{"compound": "Re₃MoS₅Se₃", "space_group": "#6", "method": "PET-OMat-S (machine-learned potential)", "remark": "doubtful: it includes the strain energy of another functional's geometry", "formation energy [eV/atom]": -0.38}
{"compound": "WMo3Te5Se3", "space_group": "Pm", "method": "LDA", "remark": "doubtful: it includes the strain energy of another functional's geometry", "formation energy [eV/atom]": -0.40}
{"compound": "Si3GeC2", "space_group": "Cc", "method": "PBE+D3", "remark": "doubtful: it includes the strain energy of another functional's geometry", "formation energy [eV/atom]": 0.14}
{"compound": "ordered Mg₀.₂₅Zn₀.₇₅O", "space_group": "#36", "method": "r²SCAN+rVV10", "remark": "doubtful: it includes the strain energy of another functional's geometry", "formation energy [eV/atom]": -2.01}
{"compound": "ordered Si₀.₅Sn₀.₅", "space_group": "#8", "method": "PBEsol", "formation energy [eV/atom]": 0.13}
{"compound": "ZrPtSi₂", "space_group": "#51", "method": "r²SCAN", "remark": "doubtful: it includes the strain energy of another functional's geometry", "formation energy [eV/atom]": -0.66}
{"compound": "Si₂GeO₆", "space_group": "#5", "method": "MACE-MPA-0 (machine-learned potential)", "formation energy [eV/atom]": -2.57}
{"compound": "CoPtCu", "space_group": "#156", "method": "AM05", "remark": "doubtful: it includes the strain energy of another functional's geometry", "formation energy [eV/atom]": 0.05}
{"compound": "Y₂Sc₃InN₆", "space_group": "#6", "method": "r²SCAN", "formation energy [eV/atom]": -1.62}
{"compound": "Ba₂SrCl₆", "space_group": "#189", "method": "PBEsol", "formation energy [eV/atom]": -2.62}
{"compound": "Fe₂CoPd", "space_group": "#123", "method": "SevenNet-l3i5 (machine-learned potential)", "remark": "doubtful: it relaxed to a cell whose proportions differ from the given one's by over 8%", "formation energy [eV/atom]": -0.11}
{"compound": "NiPdPt₄Ge₃", "space_group": "#6", "method": "r²SCAN", "remark": "doubtful: it includes the strain energy of another functional's geometry", "formation energy [eV/atom]": -0.38}
{"compound": "Ni₃PtGeSi₃", "space_group": "#6", "method": "optB88-vdW", "remark": "doubtful: it includes the strain energy of another functional's geometry", "formation energy [eV/atom]": -0.43}
{"compound": "SnPt₂S₂Te₃Se", "system": "two-dimensional structure", "method": "LDA", "formation energy [eV/atom]": -0.32}
{"compound": "GeSb₂Se₄", "space_group": "#160", "method": "r²SCAN+rVV10", "remark": "doubtful: it includes the strain energy of another functional's geometry", "formation energy [eV/atom]": -0.23}
{"compound": "TiCrCl6", "space_group": "R3", "system": "sheet, 1 layer", "method": "LDA", "remark": "doubtful: it includes the strain energy of another functional's geometry", "formation energy [eV/atom]": -1.56}